Computed values

At the DFT-PBEsol level, triclinic AgAl5 (space group P1) shows a calculated band gap of 0.00 eV.

At the DSH level, orthorhombic Ca3SeC3 (space group Cmmm) (+0.5% uniaxial strain along [010]) shows a calculated band gap of 1.50 eV.

According to DFT-HSE06, tetragonal CaMgSF2 (space group P4mm) (on the lattice of SrMgSF2) has a calculated band gap of 4.37 eV.

At the RS-DDH level, trigonal Li2GeF6 (lithium hexafluorogermanate) (space group P-31m) (on the lattice of Li2PbF6) shows a calculated band gap of 11.36 eV.

According to v2-sregTM, cubic Zn2PbO4 (space group Fd-3m) has a calculated band gap of 0.00 eV.

According to DFT-PBEsol, MgZn4S3Te2 (space group Cm) has a calculated band gap of 1.25 eV.

At the r²SCAN+D4 level, trigonal In2NP (space group P3m1) (at 0.5 GPa) shows a calculated band gap of 0.00 eV.

At the DD-RSH-CAM level, Ba3P2 (space group P-3m1) shows a calculated band gap of 1.05 eV.

According to DFT (LDA), trigonal LiInRuH6 (space group P312) has a calculated band gap of 1.67 eV.

At the rev-vdW-DF2 level, Cs3Ag2Cl2Br3 (space group I4/mmm) shows a calculated band gap of 2.06 eV.

At the r²SCANh level, rhombohedral InB4NAs4 (space group R3m) shows a calculated band gap of 0.97 eV.

According to DFT-PBEsol, tetragonal VNi6Sn (space group P4/mmm) has a calculated band gap of 0.00 eV.

According to DFT (LDA), Ba2SrCl6 (space group P-62m) has a calculated band gap of 4.21 eV.

At the HISS level, cubic Mo6AlGe (space group Pm-3) shows a calculated band gap of 0.00 eV.

According to DD-RSH-CAM+SOC, Sr4CdHgAs4 (space group Cm) has a calculated band gap of 0.88 eV.

According to DFT-HSE06, Zr2Te (space group P63/mmc) (on the lattice of Zr2Se) has a calculated band gap of 0.00 eV.